Computed values

When V2NbTa2C5 (space group I4/mmm) is calculated with hybrid DFT (HSE06), the calculated band gap is 0.00 eV.

When monoclinic NbW2S3TeSe2 (space group Cm) is calculated with HSEsol, the calculated band gap is 0.00 eV.

When tetragonal Ta2PtNiCu2Al2 (space group P-4m2) is calculated with hybrid DFT (HSE06), the calculated band gap is 0.00 eV.

When hexagonal Mg3Y3Cu2Ga intermetallic (space group P-62m) is calculated with DFT (LDA), the calculated band gap is 0.00 eV.

We ran r2SCAN-L on cubic HfZrWIr intermetallic (space group F-43m) and found that its calculated band gap is 0.00 eV.

We ran hybrid DFT (HSE06) on RhBiSe (space group P213) and found that its calculated band gap is 0.68 eV.

We ran r2SCAN+rVV10 on an atomically thin sheet of monoclinic ZrTeS4 (space group P2/m) (N = 3 layers) and found that its calculated band gap is 1.28 eV.

When a (001)-oriented film of InSn2 intermetallic (roughly 7 Å in thickness, outermost Sn sites occupied by Sb) is calculated with hybrid DFT (HSE06), the calculated band gap is 0.00 eV.

We ran hybrid DFT (HSE06) on a (0 0 1) slab of monoclinic NbWMo intermetallic (space group C2/m) (9.0 Å thick film) and found that its calculated band gap is 0.00 eV.

When monoclinic CsKAs2F8 (space group C2) is calculated with B1WC, the calculated band gap is 6.09 eV.

We ran DFT (r2SCAN) on a (0001) slab of trigonal cobalt gallium germanide Co2GaGe2 (space group P-3m1) (18.9 Å thick film) and found that its calculated band gap is 0.00 eV.

We ran DFT (r2SCAN) on a (11-20) slab of rhombohedral Ba2AgCu intermetallic (space group R3m) (6.9 Å thick film) and found that its calculated band gap is 0.00 eV.

When a (10-10) slab of hexagonal CsSnBi intermetallic (space group P63mc) (15.8 Å thick film) is calculated with PBEsol+D3(BJ), the calculated band gap is 0.00 eV.

We ran N12-SX on an atomically thin sheet of monoclinic Mo2S3Te (space group P2/m) (1L nanosheet) and found that its calculated band gap is 2.07 eV.

When a (11-20) slab of trigonal W2MoSiC4 (space group P3m1) (4.7 Å thick film) is calculated with hybrid DFT (HSE06), the calculated band gap is 0.48 eV.

When orthorhombic Sr8S2Te5Se (space group Immm) is calculated with hybrid DFT (HSE06), the calculated band gap is 2.57 eV.

We ran hybrid DFT (HSE06) on a (0001) slab of hexagonal TaSn2 intermetallic (space group P6222) (12.3 Å thick film) and found that its calculated band gap is 0.00 eV.

We ran hybrid DFT (HSE06) on tetragonal WPd3 intermetallic (space group I4/mmm) and found that its calculated band gap is 0.00 eV.

When a (1 0 0) slab of tetragonal Rh3Cu intermetallic (space group I4/mmm) (3.7 Å thick film) is calculated with DFT-PBEsol, the calculated band gap is 0.00 eV.

We ran DFT-PBEsol on orthorhombic potassium indium selenide KInSe (space group Cmcm) and found that its calculated band gap is 0.00 eV.

We ran DFT (r2SCAN) on a (0001) slab of hexagonal iron arsenide Fe3As (space group P63/mmc) (8.4 Å thick film) and found that its calculated band gap is 0.00 eV.

When a (11-20) slab of trigonal Li3AcBi2 intermetallic (space group P-3m1) (9.5 Å thick film) is calculated with hybrid DFT (HSE06), the calculated band gap is 1.11 eV.

We ran SOGGA on a (11-20) slab of hexagonal Sc4InAl intermetallic (space group P-6m2) (9.8 Å thick film) and found that its calculated band gap is 0.00 eV.

When the (110) surface of ThSb (space group Pm-3m) (16.2 Å film) is calculated with DFT (LDA), the calculated band gap is 0.00 eV.